DFT results

2H-phase WS2 (P63/mmc) with 1.56% Cl-for-S substitution (dopant concentration 5.7×10²⁰ cm⁻³), charge-neutral periodic doped supercell of the layered bulk, at the pristine r2SCAN+rVV10 lattice parameters / r2SCAN on r2SCAN+rVV10 geometries (remark: not checked against measurements) / change from spin-orbit coupling in the Fermi level's depth in the band (undoped host with as many electrons in rigid bands) -0.004 eV
InGaZnO4 (amorphous, quench rate = 3 K/ps), O atom (neighbours Ga at 2.04 Å (which has 5 O), In at 2.09 Å (5 O), In at 2.19 Å (6 O), In at 2.32 Å (4 O); 2.78 Å from the defect) at an O vacancy (charge +1; the missing O was bonded to 1 In, 1 Ga and 1 Zn; nearest metals In at 2.0 Å, Zn at 2.0 Å, Ga at 2.6 Å, Ga at 3.2 Å and In at 3.8 Å) / DFT (r2SCAN) (remark: not checked against measurements; a learned potential made the glass; it may ionize in a larger cell; this form is never the stable one in HSE06) / isotropic ¹⁷O hyperfine coupling -57.5 MHz / principal ¹⁷O hyperfine value (smallest in size) -51.9 MHz / principal ¹⁷O hyperfine value (middle in size) -51.9 MHz / principal ¹⁷O hyperfine value (largest in size) -68.6 MHz
Si(100)-(2×1), with one H on each dimer atom, Cl atom (bonded to Si of the surface) of reacted ClF3 (split into Cl (on Si) and 3 × F (on Si)), coverage 0.85 per nm² / r2SCAN ΔSCF on r2SCAN+rVV10 geometries (remark: not checked against measurements; other products may be lower) / core-level Cl 2p3/2 binding-energy shift (relative to Cl bonded to 3 F in gaseous ClF3) -8.96 eV / initial-state part of the Cl 2p3/2 shift (relative to Cl bonded to 3 F in gaseous ClF3) -6.42 eV / final-state (screening) part of the Cl 2p3/2 shift (relative to Cl bonded to 3 F in gaseous ClF3) -2.54 eV
polar orthorhombic (Pca21) Hf0.5Zr0.5O2 with Mg on 3.12% of the cation sites and compensating vacancies on 1.56% of the O sites, (111) film at -1% biaxial strain, one quasi-random Zr16Hf15MgO63 cell / DFT (r2SCAN) (remark: not checked against measurements) / mean static permittivity (at fixed strain) 22.9 / static permittivity normal to the film (at fixed strain) 23.9 / mean optical permittivity 4.81 / static permittivity along the long axis a (at fixed strain) 19.8 / static permittivity along b (at fixed strain) 24.3 / static permittivity along the polar axis c (at fixed strain) 24.7
wurtzite Al0.67Sc0.33N alloyed with Gd at 12.5% of the cation sites, zero external stress, single Al26Sc16Gd6N48 SQS cell, concerted ferroelectric switching via layered hexagonal geometry / DFT (PBEsol) / spontaneous polarization (half the charge switched along c) 94.5 μC/cm²
zinc blende AlN with B on 8.33% of the cation sites, stress-free, one quasi-random Al44B4N48 cell / DFT (PBEsol) (remark: not checked against measurements) / energy relative to the wurtzite phase 42.4 meV per formula unit
wurtzite BeO in P63mc, Y on Be's site / r2SCAN with HSE06 band edges (remark: the carriers may be the host's own; this method missed its lab check on levels) / zero phonon line (hole capture at charge 0) 7.79 eV / relaxation energy (hole capture at charge 0) 1.08 eV / mean phonon energy (hole capture at charge 0) 104 meV / lower bound on the Huang Rhys factor (hole capture at charge 0) 10.3 / classical barrier to nonradiative capture (hole capture at charge 0) 10.43 eV / emission width at 300 K (hole capture at charge 0) 0.80 eV
O-atom loss on electron ionization of gaseous PdO(OH) (products: Pd(OH)⁺ + O + 2 e⁻) / PBE0-D3(BJ)//ωB97X-D3(BJ) (remark: not checked against measurements) / thermochemical threshold energy at 0 K 11.68 eV
CH3CC adsorbed on Ru(10-15) / rev-vdW-DF2 / net Bader charge on the adsorbate -0.70 e / work function change on adsorption (one adsorbate per 1.35 nm²) -0.19 eV / highest harmonic wavenumber of the adsorbate 3012 cm-1
densified non-crystalline SiO2, reaction Si-O + H2O → Si-OH + H-O of one molecule with one Si-O bond, attack at the Si of one SiO4 unit, 1.61 Å bond taken as typical, leaving O shared by 2 Si with a bridging angle of 143° / PBE0-D3(BJ) on r2SCAN+rVV10 geometries (remark: the glass is a bond-switching model) / calculated gap of the cell at Γ (before the molecule comes) 8.19 eV / calculated gap of the cell at Γ (with the molecule beside it, before it reacts) 7.86 eV / calculated gap of the cell at Γ (at the transition state) 7.92 eV / calculated gap of the cell at Γ (in the product) 8.13 eV
aqueous conversion of [CoF3(OH)(H2O)2]⁻ (octahedral, singlet) to [CoF3(OH)]⁻ (tetrahedral, quintet), any H2O consumed or released counted as liquid water / PBE0-D3(BJ)/SMD//B3LYP-D4 with no outer waters (remark: not checked against measurements; a species may have a lower form) / standard Gibbs energy change at 25 °C -74.1 kJ/mol
W monomer on a monolayer of Nb strained pseudomorphically to Ta(110) / r2SCAN+rVV10 (remark: the added element's arrangement is assumed) / distance to the nearest Nb atom (at its lowest site) 2.43 Å / height above the clean surface's outermost atom (at its lowest site) 1.64 Å / Bader charge (at its lowest site) -0.65 e / magnitude of its Hirshfeld spin moment (at its lowest site) 0.00 μB
the gas-phase dissociative ionization e⁻ + ZnCl2(NHMe2) → ZnCl2⁺ + HNMe2 + 2 e⁻ / B2GP-PLYP-D3(BJ)//ωB97X-D3(BJ) (remark: not checked against measurements) / thermochemical threshold energy at 0 K 12.80 eV
surface reaction MoCl5(ads) + H(ads) → MoCl4(ads) + HCl(ads) on Mo(110) bearing 10.7 preadsorbed H per nm², supercell area of 1.12 nm² / RPBE//rev-vdW-DF2 (remark: the layer rearranges into a higher form than its reference, and a lower one may exist; an adsorbed state may be short-lived; it may split as it lands; a ligand has nearly left the adsorbed molecule; only an estimate, as no saddle converged) / activation barrier from the separately adsorbed reactants 1.61 eV
NBN_ads on rhodium (111) / rev-vdW-DF2 (remark: this method missed its lab check) / formation energy (against NH3(g), BH3(g) and H2(g)) -0.06 eV
a Ge dangling bond (backed by three O) with added H near the interface of nitrided GeO2 on Ge(001), 5.1 Å into the amorphous GeO2 from interface 1 / hybrid DFT (HSE06) (remark: one site in one model; a lower structure may be missing; not checked against measurements) / binding energy (positive if bound) relative to a free H atom (charge 0 before and after) 3.58 eV / binding energy (positive if bound) relative to a free H atom (Fermi level at the CBM of Ge) 3.34 eV
BH2Cl(ads) → BH2(ads) + Cl(ads) on the Cu(111) surface / RPBE//rev-vdW-DF2 (remark: not checked against measurements) / reaction energy (each species adsorbed separately) 0.16 eV
CH2C(CH)N(a) → CH2CCH(a) + N(a) on the Al-terminated (001) face of θ-CuAl2 / r2SCAN+rVV10//rev-vdW-DF2 (remark: the same calculation in rev-vdW-DF2 missed its lab check; the surface itself rearranges) / activation barrier from the adsorbed reactant 1.49 eV
a-HfO2 (6.7 OH/nm²), reaction Hf(NMe2)4 → HfC8H24N4(H)* (in which the surface's O-H bond parts, with what it took from the surface in brackets; Hf(NMe2)4 = tetrakis(dimethylamido)hafnium) at a full inhibitor layer of methanesulfonic acid (bound by MeSO3H + OH* → CH3SO3* + H2O; 4.2 per nm²), less one molecule per cell,, surface cell area 1.19 nm² / r2SCAN+rVV10 (remark: not checked against measurements; one patch of a glass that a learned potential made; the reference layer relaxed to a lower form) / reaction energy (from the separated reactants to the adsorbed products) -1.31 eV
the gas-phase ligand exchange RhF6 + Al(CH3)3 → Rh(CH3)F5 + Al(CH3)2F / ωB97M-V//ωB97X-D3(BJ) / Eckart tunneling factor at the highest transition state (100 °C) 1 / Eckart tunneling factor at the highest transition state (200 °C) 1 / Eckart tunneling factor at the highest transition state (300 °C) 1 / Eckart tunneling factor at the highest transition state (400 °C) 1
amorphous Si3N4 with 4.3 NH2 and 4.3 NH per nm², triethylaluminium adsorbed, 1.16 nm² cell / transition-state theory on r2SCAN+rVV10 (remark: not checked against measurements; one patch of a glass that a learned potential made; the slab has a lower form) / Arrhenius activation energy of molecular desorption (250 °C) 1.70 eV / log10 of the prefactor of molecular desorption in s⁻¹ (250 °C) 19.6 / log10 of the rate constant of molecular desorption in s⁻¹ (150 °C) -0.7 / log10 of the rate constant of molecular desorption in s⁻¹ (250 °C) 3.2 / log10 of the rate constant of molecular desorption in s⁻¹ (350 °C) 5.8 / log10 of the rate constant of molecular desorption in s⁻¹ (450 °C) 7.7
amorphous In-Ga-Zn-O (In:Ga:Zn = 1:1:2), O atom (bonded to 1 In, 1 Ga and 2 Zn; 2.61 Å from the defect) at an O vacancy holding one H (charge -1; as H on metal; the missing O was bonded to 1 In, 1 Ga and 2 Zn; nearest metals Zn at 2.1 Å, In at 2.3 Å, Zn at 2.3 Å, Ga at 2.5 Å and Ga at 3.4 Å) / LAK on r2SCAN geometries (remark: such values missed their lab check; a learned potential made the glass; metals trap two of the electrons, and in HSE06 such forms are almost never as stable as charge +1; includes a lasting rearrangement of the glass) / quadrupole coupling C_Q of ¹⁷O 2.29 MHz
adsorbed Al(iPr-MeAMD)Cl2 on CoAl(110) with both Al and Co in the top layer, iPr-amd: N,N'-diisopropylacetamidinate / rev-vdW-DF2 (remark: the program warned about an electronic state) / longest C-C bond length within the adsorbate 1.54 Å / Al-N bond length within the adsorbate 2.08 Å / longest C-N bond length within the adsorbate 1.51 Å / longest Al-Cl bond length within the adsorbate 2.31 Å
superlattice built from repeated rutile TiO2/SiO2 (001) bilayers, alternating 2 and 1 cation layers, zero stress, space group P21/c, ideal rutile axes with a ≤ b / DFT-LDA (remark: not checked against measurements) / lattice constant a 4.418 Å / lattice constant b 4.419 Å / lattice constant c 2.850 Å / volume per formula unit 27.82 Å³ / largest deviation of a cell angle from 90° 0.1 degrees